Computed values

## LaRhP [I41md], (110) surface plane, 5.8 Å thick film
r²SCAN results
surface energy: 1.2 J/m2

## Ti5Pd3 [P4/mmm]
PBEsol results
remark: without LO-TO splitting
highest zone-center phonon: 307 cm-1

## La3PdSn3Ge2 [P-62m], (10-10) surface plane, 13.2 Å thick film
BEEF-vdW results
remark: doubtful: it includes the strain energy of another functional's geometry
surface energy: 0.7 J/m2

## PbMnBr4 [P2/m], two-dimensional structure, 3L
HLE16 results
magnetic moment: 0.8 μB/atom

## GaB2P2Sb [P3m1], (11-20) surface plane, 3.6 Å thick film
PBEsol results
electron affinity: 4.1 eV

## ScTi4Ir5 [P4/mmm]
SevenNet-l3i5 (machine-learned potential) results
volume: 16 Å³/atom

## RhPt, (10-11) surface slab, ~9 Å thick ({533} of the parent cubic lattice), outermost Pt replaced by Ag
PBEsol results
density of states within about 0.2 eV of the Fermi level: 1.604 states/eV per atom

## HfFe4Pd [F-43m]
v2-sregTM results
density of states within about 0.4 eV of the Fermi level: 0.885 states/eV per atom
spin polarisation near the Fermi level: -32.52 %
largest spin moment on one atom: 2.252 μB

## Hg2ZnSe3 [P3m1], (11-20) surface plane, 10.5 Å thick film
PBEsol+D3(BJ) results
electron affinity: 4.7 eV

## ScFeGe [P4/nmm], neutral Sc-on-Ge antisite, 24-atom cell
PBEsol+DMFT results
largest lasting moment of a d shell in the paramagnet: 1.728 μB
largest instantaneous moment of a d shell: 2.307 μB

## Zn5S3Se2 [Imm2], (100) surface, 5.8 Å film
r²SCAN results
surface energy: 0.5 J/m2

## Bi2Ge3O9 [P63/m], Fe substituting for Ge, 1 in 6
HSE06 results
computed widest gap near the Fermi level: 1.901 eV
computed gap between filled and empty levels: 1.842 eV
net spin moment of the cell: 4 μB
largest spin moment on one atom: 3.261 μB

## Ni2Cu [I41/amd], (001) surface plane, 15.7 Å thick film
r²SCAN results
remark: doubtful
spin polarisation near the Fermi level: -63.03 %

## TlO4Br [Pnma]
DD-r2SCANH results
computed widest gap near the Fermi level: 5.978 eV
computed gap between filled and empty levels: 5.978 eV

## Au7CuAl2 [I4/mmm], (100) surface, 6.2 Å film
HSE06 results
work function: 4.6 eV

## K2H2MnOF5 [P21/m], S substituting for O, 1 in 4
vdW-DF2 results
remark: not the ground state; doubtful: it includes the strain energy of another functional's geometry
substitution energy: 2.7 eV